Simulation summary

formula & space group & method & CIE 1976 lightness & colour parameter a* & colour coordinate b* & C* (CIELAB color) \\
\hline
Mg2Ag3Ga3 & Pmmm & r2SCAN & 89 & -1 & -2 & 2 \\
Mg$_3$Ni$_4$In & P4/mmm & r2SCAN & 75 & 5 & 10 & 11 \\
Yb$_2$MnS$_4$ thiospinel & - & r2SCAN & 42 & 5 & -13 & 14 \\
CaRhAl$_{11}$ & C2/m & r2SCAN & 88 & 1 & 0.00 & 1 \\